Simulation summary

In experiments on NaHSe (phase not stated), the formation enthalpy is -27.8 kcal/mol (298 K).
Q: What does hybrid DFT (HSE06) give for rhombohedral sodium hydrogen selenide in No. 160?
A: The energy of formation is -0.7 eV/atom.